Simulation summary

Compound, Space group, System, Method, Result
alpha-quartz GeO2, P3121, "Si on Ge's site next to Si on Ge's site, charge 0, C1 symmetry, local vibrational mode: the 10th highest of 16, in a phonon gap", r2SCAN, tilt of the oscillation direction away from the c-axis for the other Si atom of the defect complex 61 °
wurtzite zinc(II) oxide, -, "substitutional Al on the Zn site next to substitutional Mg on the Zn site (AlZn–MgZn), charge +1, Cs symmetry, local vibrational mode: the 7th highest of 9, in a phonon gap", r2SCAN, angle of the mode eigenvector to the crystallographic c axis at the defect's magnesium atom 43 °